Simulation summary

formula	case	method	remark	energy relative to the wurtzite phase [meV per formula unit]
sphalerite-structure AlN:(Sr,Ge) with 4.17 at.% Sr and 4.17 at.% Ge relative to all cations	no applied stress, one SQS realization with cell contents Al44Sr2Ge2N48	DFT (PBEsol)	not checked against measurements	60.0
rock salt AlN with Ca on 6.25% of the cation sites and compensating vacancies on 2.08% of the N sites	stress-free, one quasi-random Al45Ca3N47 cell	HSE06 on r²SCAN+rVV10 geometries	the same calculation in r2SCAN+rVV10 missed its lab check	282.1
rock salt AlN with Be on 4.17% of the cation sites and Ti on 4.17% of the cation sites	stress-free, one quasi-random Al44Be2Ti2N48 cell	DFT-LDA	the same calculation in r2SCAN+rVV10 missed its lab check	182.3
layered hexagonal (held flat) AlN with C on 2.08% of the anion sites and O on 2.08% of the anion sites	Al48CN46O supercell, cell shape and volume relaxed to zero stress	DFT (PBEsol)	not checked against measurements	176.5
sphalerite-structure GaN:(Be,Ti) with 12.5 at.% Be and 12.5 at.% Ti relative to all cations	no applied stress, one SQS realization with cell contents Ga36Be6Ti6N48	r2SCAN meta-GGA	not checked against measurements	-2.1
layered hexagonal (held flat) BeO with Mg on 25% of the cation sites	stress-free, one quasi-random Be36Mg12O48 cell	r2SCAN meta-GGA	not checked against measurements	228.9
rock salt AlN with In on 4.17% of the cation sites and Gd on 4.17% of the cation sites	stress-free, one quasi-random Al44In2Gd2N48 cell	DFT (PBEsol)	the same calculation in r2SCAN+rVV10 missed its lab check	293.0
B-La co-doped h-BN-like AlN (4.17% B, 4.17% La of cation sites), constrained to be planar	no applied stress, one SQS realization with cell contents Al44B2La2N48	HSE06 on r²SCAN+rVV10 geometries	not checked against measurements	296.6
rock salt ZnO with Ce on 2.08% of the cation sites and compensating vacancies on 2.08% of the cation sites	stress-free, one quasi-random Zn46CeO48 cell	r²SCAN+rVV10	this method missed its lab check	128.4
GaN in the NaCl (B1) structure containing 16.7% beryllium and 16.7% germanium on the metal sites	no applied stress, one SQS realization with cell contents Ga32Be8Ge8N48	r²SCAN+rVV10	this method missed its lab check	871.5
Ca-doped layered hexagonal ZnS (16.7% of cation sites, layers held flat)	no applied stress, one SQS realization with cell contents Zn40Ca8S48	DFT-LDA	not checked against measurements	239.1
rock salt Zn0.67Mg0.33O with uncompensated vacancies on 4.17% of the O sites	stress-free, one quasi-random Zn32Mg16O46 cell	HSE06 on r²SCAN+rVV10 geometries	the same calculation in r2SCAN+rVV10 missed its lab check	133.7
Mg-Sn co-doped h-BN-like AlN (25% Mg, 25% Sn of cation sites), constrained to be planar	no applied stress, one SQS realization with cell contents Al24Mg12Sn12N48	r²SCAN+rVV10	not checked against measurements	202.3
zinc blende GaN with Ca on 16.7% of the cation sites and Nb on 8.33% of the cation sites	stress-free, one quasi-random Ga36Ca8Nb4N48 cell	r2SCAN meta-GGA	not checked against measurements	88.9
AlN in the NaCl (B1) structure containing 8.33% strontium and 8.33% silicon on the metal sites	no applied stress, one SQS realization with cell contents Al40Sr4Si4N48	r²SCAN+rVV10	this method missed its lab check	455.5
layered hexagonal (held flat) Al0.75Sc0.25N with Zn on 2.08% of the cation sites and Hf on 2.08% of the cation sites	stress-free, one quasi-random Al34Sc12HfZnN48 cell	r²SCAN+rVV10	not checked against measurements	110.3